Simulation summary

| Crystal | Symmetry | System | Method | Mean density of states in a window of roughly ±0.4 eV centred on E_F [states/eV per atom] |
|---|---|---|---|---|
| Al7 Co1 | P2/m | substitutional Ga impurity at the Al site (site 2 of 5), 1 out of 28 | DFT-LDA | 0.463 |